{"compound": "CmPd3", "system": "thin film exposing the (111) face, about 7 Å thick, with Zr for the outermost Cm", "method": "PBEsol", "work function [eV]": 4.85}
{"compound": "Zr3TaSi2", "space_group": "Fmm2", "system": "(110) surface, 11.3 Å film", "method": "PBEsol", "work function [eV]": 3.55}
{"compound": "TiV2C2", "space_group": "R-3m", "system": "(11-20) surface, 10.3 Å film", "method": "HSE03", "work function [eV]": 3.35}
{"compound": "FeZn2(001)", "space_group": "Cmcm, orthorhombic", "system": "12.6 Å film", "method": "HSE06", "work function [eV]": 4.61}
{"compound": "MoRu2Al(110)", "space_group": "P4/mmm, tetragonal", "system": "6.3 Å film", "method": "vdW-DF3-opt1", "work function [eV]": 4.96}
{"compound": "Hf4NbZn5(101)", "space_group": "P4/mmm, tetragonal", "system": "13.0 Å film", "method": "BEEF-vdW", "work function [eV]": 4.16}
{"compound": "Hf2TiSe6", "system": "Sb substituting for Ti in a sheet, 1 in 4", "method": "PBEsol", "work function [eV]": 5.63}
{"compound": "LaZrPd2Sb2", "system": "thin film exposing the (11-20) face, about 9 Å thick (on the ordered crystal's own axes), with Lu for the outermost La", "method": "r2SCAN", "work function [eV]": 4.18}
{"compound": "Fr2BiF6(10-11)", "space_group": "P-3m1, trigonal", "system": "7.6 Å film", "method": "r2SCAN-L", "work function [eV]": 5.98}
{"compound": "Zr3Al2(100)", "space_group": "P42/mnm, tetragonal", "system": "11.4 Å film", "method": "LDA", "work function [eV]": 3.86}
{"compound": "Mn4CuAl5", "space_group": "P4/mmm", "system": "(110) surface, 5.8 Å film", "method": "r2SCAN", "remark": "doubtful", "work function [eV]": 4.55}
{"compound": "Ca2Mg5Y(100)", "space_group": "I4/mmm, tetragonal", "system": "13.3 Å film", "method": "LDA", "work function [eV]": 3.41}
{"compound": "Ca5AuZn4(110)", "space_group": "P4/mmm, tetragonal", "system": "7.6 Å film", "method": "r2SCAN", "work function [eV]": 3.01}
{"compound": "TiPtSi2", "space_group": "Pmn21", "system": "(010) surface, 5.6 Å film", "method": "BEEF-vdW", "work function [eV]": 4.50}
{"compound": "NbRu2NiAl2", "space_group": "Amm2", "system": "(010) surface, 6.3 Å film", "method": "PBEsol", "work function [eV]": 4.65}
{"compound": "PtCoGe", "system": "thin film exposing the (010) face, about 9 Å thick (on the ordered crystal's own axes), with Ir for the outermost Co", "method": "HSE06", "work function [eV]": 5.06}
{"compound": "PdCrO4(110)", "space_group": "I41md, tetragonal", "system": "6.7 Å film", "method": "PBEsol", "work function [eV]": 6.25}
{"compound": "W3Mo(100)", "space_group": "I4/mmm, tetragonal", "system": "4.5 Å film", "method": "r2SCAN", "work function [eV]": 4.58}
{"compound": "La2Rh2Au(100)", "space_group": "P4/mbm, tetragonal", "system": "11.1 Å film", "method": "HSE06", "work function [eV]": 2.69}
{"compound": "ZrRh2", "system": "thin film exposing the (100) face, about 11 Å thick, with Pt for the outermost Rh", "method": "PBEsol", "work function [eV]": 4.17}
{"compound": "PaCl4", "space_group": "I41/amd", "system": "(001) surface, 7.5 Å film", "method": "PBEsol", "remark": "doubtful", "work function [eV]": 4.59}
{"compound": "In3Te(110)", "space_group": "P4/mmm, tetragonal", "system": "11.1 Å film", "method": "HSE06", "work function [eV]": 4.08}
{"compound": "AgZnGa(11-20)", "space_group": "P3m1, trigonal", "system": "8.8 Å film", "method": "LDA", "work function [eV]": 4.56}
{"compound": "Pt4S3Se5", "system": "N atom occupying a Se lattice site (NSe) (site 4 of 5) in a sheet, 10% N", "method": "HSE06", "remark": "doubtful", "work function [eV]": 5.44}
{"compound": "BaLa2Co", "space_group": "P-3m1", "system": "(11-20) surface, 4.1 Å film", "method": "r2SCAN", "work function [eV]": 2.37}
{"compound": "MgRuGa(110)", "space_group": "I4mm, tetragonal", "system": "6.7 Å film", "method": "r2SCAN", "work function [eV]": 4.16}
{"compound": "Ca3Mg4Sc(110)", "space_group": "P4/mmm, tetragonal", "system": "8.0 Å film", "method": "HSE06", "work function [eV]": 3.26}
{"compound": "Au4In2Sb(10-11)", "space_group": "R-3m, rhombohedral", "system": "9.4 Å film", "method": "PBEsol", "work function [eV]": 4.58}
{"compound": "half-Heusler LiGaSi(110)", "system": "4.1 Å film", "method": "r2SCAN+D3(BJ)-ATM+SOC", "work function [eV]": 3.35}
{"compound": "BaPtBi(11-20)", "space_group": "P63/mmc, hexagonal", "system": "9.4 Å film", "method": "PBEsol", "work function [eV]": 3.62}
{"compound": "CaPdMnGe2(100)", "space_group": "I-4m2, tetragonal", "system": "8.3 Å film", "method": "PBEsol", "work function [eV]": 4.02}
{"compound": "TaRh6Pt5(010)", "space_group": "Cmmm, orthorhombic", "system": "11.6 Å film", "method": "HSE06", "work function [eV]": 5.19}